Simulation summary

We ran r2SCAN meta-GGA on Ga2Pd6Sc (space group C2/m, No. 12) and found that its formation energy is -0.67 eV/atom.